DFT results

* PtAl2 [Fm-3m], interstitial N next to a vacancy of Al: r2SCAN (remark: not checked against measurements; a lower pair with a displaced host atom isn't counted; only metastable, as the same atoms are lower as a pair) formation energy above that of the most favorable N site, at the Pt-rich extreme where the formation energy of a native defect falls to zero 2.00 eV, formation energy above that of the most favorable N site, at the Al-rich extreme where the formation energy of a native defect falls to zero 3.86 eV, ΔEf relative to the most stable N site (midpoint chemical potentials) 2.75 eV
* LaSi2 [I41/amd], interstitial N: PBEsol (remark: not checked against measurements) formation energy above that of the most favorable N site, at the La-rich extreme where the formation energy of a native defect falls to zero 0.47 eV
* NbSi2 [P6222], off-center N on Nb's site: RPBE (remark: not checked against measurements) formation energy above that of the most favorable N site, at the Nb-rich extreme where the formation energy of a native defect falls to zero 3.51 eV
* ZrAl [Cmcm], vacancy–N defect pair (Vac_Zr–Nᵢ): r2SCAN (remark: not checked against measurements; only metastable, as the same atoms are lower as a pair) formation energy above that of the most favorable N site, at the Zr-rich extreme where the formation energy of a native defect falls to zero 3.93 eV, formation energy above that of the most favorable N site, at the Al-rich extreme where the formation energy of a native defect falls to zero 2.59 eV, ΔEf relative to the most stable N site (midpoint chemical potentials) 3.26 eV